Calculated properties

formula	case	theory	remark	diagonal component of the surface stress tensor along the 7.86 Å cell edge (tension positive) [N/m]	in-plane surface stress normal to the 7.86 Å lattice vector (positive = tensile) [N/m]	magnitude of the surface shear stress along the 7.86 Å cell edge [N/m]
free-standing 6-cation-layer film of hexagonal P-3m1 La<sub>2</sub>O<sub>3</sub> with (10-11) faces	Miller indices referred to a 3.9 × 3.9 × 6.1 Å cell, 2×1 surface cell, 5 H<sub>2</sub>O adsorbed per 55 Å² cell on each surface	r²SCAN+rVV10	not checked against measurements	1.42	0.62	0.33